Relaxed structures from a DFT study of these cases:
- MoF6 adsorbed on a full inhibitor layer of bis(dimethylamino)dimethylsilane (bound by SiMe2(NMe2)2 → SiC6H17N2* + ½ H2; 2.0 per nm²) on bare Mo(110)
- the reaction MoF6 → MoF4* + F* + F* at a full inhibitor layer of bis(dimethylamino)dimethylsilane (bound by SiMe2(NMe2)2 → SiC6H17N2* + ½ H2; 2.0 per nm²) on bare Mo(110)
- MoF6 adsorbed on a full inhibitor layer of bis(dimethylamino)dimethylsilane (bound by SiMe2(NMe2)2 → SiC6H17N2* + ½ H2; 2.0 per nm²), less one molecule per cell, on bare Mo(110)
- the reaction MoF6 → MoF4* + F* + F* at a full inhibitor layer of bis(dimethylamino)dimethylsilane (bound by SiMe2(NMe2)2 → SiC6H17N2* + ½ H2; 2.0 per nm²), less one molecule per cell, on bare Mo(110)

They can include metastable forms and reference structures, such as a clean host or a free molecule. Learned potentials proposed many of the starting structures, and made any amorphous part.

A slab (C12F6H34Mo89N4Si2, net moment 0.9 μB), relaxed in r2SCAN+rVV10 with the first 44 atoms held:
147
Lattice="12.9631 0 0 -6.1003 11.8623 0 0 0 25" pbc="T T F"
Mo 6.482 0 6
Mo 9.15 0.539 6
Mo 11.819 1.078 6
Mo 1.525 1.618 6
Mo 4.194 2.157 6
Mo 6.863 2.696 6
Mo 9.532 3.235 6
Mo -0.762 3.774 6
Mo 1.906 4.314 6
Mo 4.575 4.853 6
Mo 7.244 5.392 6
Mo -3.05 5.931 6
Mo -0.381 6.47 6
Mo 2.288 7.01 6
Mo 4.957 7.549 6
Mo 7.625 8.088 6
Mo -2.669 8.627 6
Mo 0 9.166 6
Mo 2.669 9.706 6
Mo 5.338 10.245 6
Mo -4.957 10.784 6
Mo -2.288 11.323 6
Mo 0 0 8.223
Mo 2.669 0.539 8.223
Mo 5.338 1.078 8.223
Mo 8.007 1.618 8.223
Mo 10.676 2.157 8.223
Mo 0.381 2.696 8.223
Mo 3.05 3.235 8.223
Mo 5.719 3.774 8.223
Mo 8.388 4.314 8.223
Mo -1.906 4.853 8.223
Mo 0.763 5.392 8.223
Mo 3.431 5.931 8.223
Mo 6.1 6.47 8.223
Mo 8.769 7.01 8.223
Mo -1.525 7.549 8.223
Mo 1.144 8.088 8.223
Mo 3.813 8.627 8.223
Mo 6.482 9.166 8.223
Mo -3.813 9.706 8.223
Mo -1.144 10.245 8.223
Mo 1.525 10.784 8.223
Mo 4.194 11.323 8.223
Mo 4.209 2.161 10.446
Mo 6.874 2.703 10.448
Mo 4.591 4.841 10.435
Mo -0.38 6.472 10.445
Mo 2.249 7.044 10.407
Mo 4.964 7.543 10.444
Mo 5.35 10.231 10.435
Mo -4.975 10.786 10.445
Mo 6.487 0.012 10.458
Mo 9.167 0.551 10.468
Mo 11.822 1.077 10.462
Mo 1.537 1.609 10.459
Mo 9.52 3.224 10.462
Mo -0.772 3.759 10.477
Mo 1.893 4.304 10.455
Mo 7.254 5.401 10.493
Mo -3.04 5.94 10.491
Mo 7.622 8.077 10.48
Mo -2.682 8.619 10.484
Mo -0.012 9.166 10.471
Mo 2.673 9.71 10.472
Mo -2.292 11.316 10.455
Mo 3.416 5.895 12.503
Mo -0.005 0.014 12.575
Mo 2.686 0.541 12.56
Mo 5.337 1.07 12.558
Mo 0.345 2.702 12.604
Mo 5.739 3.757 12.614
Mo 8.422 4.337 12.604
Mo -1.974 4.854 12.557
Mo 0.816 5.393 12.601
Mo 1.141 8.006 12.617
Mo 3.809 8.635 12.596
Mo 6.438 9.163 12.556
Mo -3.761 9.701 12.624
Mo -1.154 10.307 12.627
Mo 1.509 10.805 12.605
Mo 4.145 11.326 12.613
Mo 8.006 1.654 12.658
Mo 10.71 2.096 12.717
Mo 3.064 3.158 12.664
Mo 6.074 6.506 12.724
Mo -1.464 7.536 12.668
Mo 8.7 7.077 12.755
F 0.445 4.097 14.241
F 2.483 8.339 14.241
C -2.661 10.112 14.586
C 3.107 11.007 14.59
F 5.574 3.802 14.739
Mo 4.019 5.077 14.687
H -1.555 10.339 14.691
H 2.003 10.802 14.701
F 2.937 3.353 14.817
H 5.721 11.446 14.842
H 9.025 3.626 14.928
F 5.559 6.418 14.906
H 0.036 0.935 14.956
H -2.207 5.545 14.952
H 7.741 9.612 15.018
N 10.97 1.533 15.133
N 8.045 1.765 15.07
N -1.4 7.5 15.068
H 6.584 8.258 15.123
H 3.541 10.145 15.107
H -3.106 10.961 15.124
H 5.932 1.745 15.247
N 8.629 7.671 15.171
C 12.049 0.535 15.349
H 0.698 7.463 15.346
H 7.323 3.713 15.437
H -0.49 5.632 15.399
H 0.001 9.09 15.377
H 6.697 0.174 15.52
Si 9.414 0.711 15.518
C 8.244 3.153 15.54
C -1.463 6.1 15.537
Si -2.795 8.526 15.522
C 7.541 8.643 15.487
C 6.796 1.246 15.691
C -0.158 8.054 15.678
H -0.586 2.966 15.771
H 10.72 3.539 15.805
H 9.051 5.678 15.773
H 7.351 6.138 15.837
F 2.815 5.956 15.872
C 11.351 2.681 15.996
C 8.367 6.48 16.02
H 12.2 0.328 16.418
H 8.552 3.188 16.596
H -1.727 6.036 16.603
H 7.447 8.785 16.573
H 6.79 1.445 16.77
H -0.204 7.986 16.772
H 11.284 2.412 17.058
H 8.468 6.728 17.085
C 9.373 0.458 17.379
C -2.72 8.798 17.381
H -1.909 9.49 17.617
H 2.435 11.671 17.642
H -3.642 9.255 17.746
H 4.18 11.815 17.719
H 9.274 1.38 17.957
H -2.554 7.885 17.958

A slab (C12F6H34Mo89N4Si2), relaxed in r2SCAN+rVV10 with the first 44 atoms held:
147
Lattice="12.9631 0 0 -6.1003 11.8623 0 0 0 25" pbc="T T F"
Mo 6.482 0 6
Mo 9.15 0.539 6
Mo 11.819 1.078 6
Mo 1.525 1.618 6
Mo 4.194 2.157 6
Mo 6.863 2.696 6
Mo 9.532 3.235 6
Mo -0.762 3.774 6
Mo 1.906 4.314 6
Mo 4.575 4.853 6
Mo 7.244 5.392 6
Mo -3.05 5.931 6
Mo -0.381 6.47 6
Mo 2.288 7.01 6
Mo 4.957 7.549 6
Mo 7.625 8.088 6
Mo -2.669 8.627 6
Mo 0 9.166 6
Mo 2.669 9.706 6
Mo 5.338 10.245 6
Mo -4.957 10.784 6
Mo -2.288 11.323 6
Mo 0 0 8.223
Mo 2.669 0.539 8.223
Mo 5.338 1.078 8.223
Mo 8.007 1.618 8.223
Mo 10.676 2.157 8.223
Mo 0.381 2.696 8.223
Mo 3.05 3.235 8.223
Mo 5.719 3.774 8.223
Mo 8.388 4.314 8.223
Mo -1.906 4.853 8.223
Mo 0.763 5.392 8.223
Mo 3.431 5.931 8.223
Mo 6.1 6.47 8.223
Mo 8.769 7.01 8.223
Mo -1.525 7.549 8.223
Mo 1.144 8.088 8.223
Mo 3.813 8.627 8.223
Mo 6.482 9.166 8.223
Mo -3.813 9.706 8.223
Mo -1.144 10.245 8.223
Mo 1.525 10.784 8.223
Mo 4.194 11.323 8.223
Mo 6.878 2.678 10.412
Mo 4.571 4.877 10.436
Mo -0.394 6.465 10.436
Mo 2.269 7.023 10.432
Mo 2.676 9.719 10.446
Mo 5.371 10.235 10.446
Mo -4.958 10.796 10.445
Mo 6.487 0.01 10.464
Mo 9.17 0.54 10.469
Mo 11.827 1.076 10.454
Mo 1.532 1.622 10.462
Mo 4.205 2.155 10.471
Mo 9.516 3.217 10.466
Mo -0.774 3.76 10.469
Mo 1.91 4.319 10.462
Mo 7.257 5.403 10.495
Mo 9.908 5.929 10.481
Mo 4.951 7.54 10.469
Mo 7.621 8.077 10.493
Mo -2.697 8.614 10.476
Mo -0.004 9.159 10.452
Mo -2.287 11.324 10.479
Mo 1.13 8.082 12.536
Mo 0.052 0.024 12.591
Mo 2.672 0.529 12.617
Mo 5.351 1.124 12.646
Mo 7.964 1.623 12.639
Mo 0.336 2.703 12.601
Mo 3.075 3.266 12.641
Mo 5.688 3.802 12.581
Mo 8.401 4.307 12.619
Mo -1.982 4.833 12.553
Mo 0.775 5.374 12.562
Mo 3.364 6.028 12.599
Mo -1.495 7.486 12.637
Mo 3.8 8.657 12.56
Mo 6.493 9.172 12.552
Mo -3.74 9.689 12.645
Mo -1.122 10.234 12.586
Mo 1.54 10.731 12.618
Mo 4.154 11.33 12.589
Mo 10.751 2.094 12.709
Mo 6.064 6.464 12.749
Mo 8.727 7.052 12.767
F 3.997 0.837 14.268
F 0.639 4.039 14.252
C -2.588 9.977 14.593
C 3.138 10.892 14.567
Mo 4.589 4.647 14.671
F 3.122 6.026 14.714
H -1.5 10.269 14.677
H 2.025 10.722 14.689
H 5.785 11.404 14.75
F 3.131 3.278 14.83
H 9.123 3.494 14.872
H -2.043 5.416 14.928
F 5.768 6.298 14.926
H 0.076 0.911 14.952
N 8.078 1.672 15.018
N -1.287 7.397 15.009
H 0.828 7.475 15.004
N 10.994 1.459 15.127
H 7.36 3.641 15.116
H 7.851 9.495 15.144
H 3.567 10.028 15.097
H -3.055 10.811 15.129
N 8.74 7.551 15.198
H 6.699 8.145 15.246
C 12.089 0.473 15.306
H 5.982 1.754 15.283
H -0.322 5.551 15.329
H 0.045 9.046 15.293
C 8.253 3.084 15.402
H 6.67 0.133 15.464
Si 9.442 0.62 15.491
C -1.299 6.001 15.487
C -0.016 7.979 15.506
Si -2.678 8.402 15.522
C 7.666 8.513 15.59
C 6.83 1.191 15.672
H -0.621 2.968 15.71
H 9.189 5.54 15.696
H 7.502 5.997 15.906
C 11.368 2.588 16.018
H 10.651 3.397 15.96
C 8.528 6.333 16.023
F 5.543 3.822 16.114
H 12.23 0.209 16.364
H 8.383 3.212 16.487
H -1.544 5.937 16.557
H 0.099 7.809 16.584
H 7.62 8.618 16.682
H 6.87 1.361 16.754
H 11.434 2.252 17.061
H 8.71 6.542 17.085
C 9.389 0.388 17.353
C -2.524 8.645 17.38
H -1.677 9.306 17.583
H 2.453 11.603 17.628
H 4.2 11.763 17.709
H -3.41 9.137 17.788
H 9.278 1.325 17.904
H -2.368 7.724 17.944

A slab (C12F6H34Mo89N4Si2, net moment 1 μB), relaxed in r2SCAN+rVV10 with the first 44 atoms held:
147
Lattice="12.9631 0 0 -6.1003 11.8623 0 0 0 25" pbc="T T F"
Mo 6.482 0 6
Mo 9.15 0.539 6
Mo 11.819 1.078 6
Mo 1.525 1.618 6
Mo 4.194 2.157 6
Mo 6.863 2.696 6
Mo 9.532 3.235 6
Mo -0.762 3.774 6
Mo 1.906 4.314 6
Mo 4.575 4.853 6
Mo 7.244 5.392 6
Mo -3.05 5.931 6
Mo -0.381 6.47 6
Mo 2.288 7.01 6
Mo 4.957 7.549 6
Mo 7.625 8.088 6
Mo -2.669 8.627 6
Mo 0 9.166 6
Mo 2.669 9.706 6
Mo 5.338 10.245 6
Mo -4.957 10.784 6
Mo -2.288 11.323 6
Mo 0 0 8.223
Mo 2.669 0.539 8.223
Mo 5.338 1.078 8.223
Mo 8.007 1.618 8.223
Mo 10.676 2.157 8.223
Mo 0.381 2.696 8.223
Mo 3.05 3.235 8.223
Mo 5.719 3.774 8.223
Mo 8.388 4.314 8.223
Mo -1.906 4.853 8.223
Mo 0.763 5.392 8.223
Mo 3.431 5.931 8.223
Mo 6.1 6.47 8.223
Mo 8.769 7.01 8.223
Mo -1.525 7.549 8.223
Mo 1.144 8.088 8.223
Mo 3.813 8.627 8.223
Mo 6.482 9.166 8.223
Mo -3.813 9.706 8.223
Mo -1.144 10.245 8.223
Mo 1.525 10.784 8.223
Mo 4.194 11.323 8.223
Mo 6.877 2.68 10.413
Mo 4.572 4.877 10.439
Mo -0.392 6.463 10.436
Mo 2.269 7.023 10.43
Mo 2.678 9.719 10.448
Mo 5.371 10.236 10.444
Mo -4.957 10.797 10.445
Mo 6.488 0.009 10.465
Mo 9.169 0.541 10.469
Mo 11.826 1.076 10.455
Mo 1.53 1.621 10.457
Mo 4.205 2.154 10.467
Mo 9.515 3.216 10.465
Mo -0.775 3.76 10.469
Mo 1.909 4.318 10.461
Mo 7.256 5.403 10.494
Mo 9.909 5.93 10.483
Mo 4.953 7.541 10.467
Mo 7.622 8.077 10.493
Mo -2.694 8.614 10.476
Mo -0.003 9.159 10.452
Mo -2.287 11.323 10.479
Mo 1.13 8.083 12.536
Mo 0.051 0.026 12.591
Mo 2.674 0.531 12.616
Mo 5.357 1.124 12.64
Mo 7.961 1.624 12.642
Mo 0.335 2.703 12.601
Mo 3.069 3.248 12.634
Mo 5.673 3.806 12.581
Mo 8.4 4.305 12.615
Mo -1.982 4.836 12.554
Mo 0.781 5.376 12.563
Mo 3.362 6.024 12.594
Mo -1.494 7.488 12.638
Mo 3.805 8.649 12.556
Mo 6.489 9.176 12.553
Mo -3.74 9.69 12.646
Mo -1.122 10.234 12.586
Mo 1.545 10.729 12.621
Mo 4.152 11.331 12.594
Mo 10.746 2.095 12.709
Mo 6.086 6.471 12.752
Mo 8.727 7.057 12.769
F 4.005 0.831 14.263
F 0.625 4.042 14.251
C -2.587 9.984 14.593
C 3.133 10.91 14.574
Mo 4.615 4.639 14.711
F 3.145 6.02 14.7
H -1.499 10.277 14.676
H 2.021 10.735 14.696
F 3.129 3.262 14.798
H 5.786 11.426 14.753
H 9.093 3.522 14.868
H -2.035 5.425 14.932
F 5.8 6.307 14.916
H 0.07 0.936 14.968
N 8.067 1.689 15.02
N -1.281 7.407 15.009
H 0.835 7.485 14.998
N 10.985 1.478 15.126
H 7.328 3.65 15.125
H 7.855 9.503 15.145
H 3.566 10.049 15.104
H -3.054 10.818 15.129
N 8.746 7.559 15.206
C 12.082 0.495 15.313
H 5.97 1.763 15.287
H -0.313 5.563 15.33
H 6.705 8.152 15.262
H 0.051 9.057 15.287
C 8.229 3.102 15.403
H 6.664 0.143 15.465
Si 9.434 0.64 15.494
C -1.291 6.011 15.489
C -0.009 7.991 15.502
Si -2.672 8.411 15.526
C 7.674 8.523 15.598
C 6.82 1.202 15.674
H -0.646 3.006 15.699
H 9.204 5.554 15.718
H 7.514 6.002 15.919
C 11.351 2.611 16.015
H 10.621 3.409 15.964
C 8.538 6.345 16.037
F 5.497 3.816 16.209
H 12.214 0.23 16.371
H 8.364 3.231 16.487
H -1.532 5.948 16.561
H 0.11 7.821 16.579
H 7.634 8.635 16.69
H 6.86 1.372 16.756
H 11.431 2.275 17.057
H 8.714 6.561 17.099
C 9.382 0.412 17.357
C -2.511 8.656 17.382
H -1.665 9.318 17.582
H 2.45 11.624 17.633
H 4.195 11.793 17.714
H -3.396 9.145 17.795
H 9.266 1.35 17.906
H -2.35 7.734 17.946
